DFT results

| formula | space group | functional | remark | electron effective mass m* [m_0] |
|---|---|---|---|---|
| ordered Zr0.25Ti0.75O2 | Cmmm | RPBE | doubtful | 1.07 |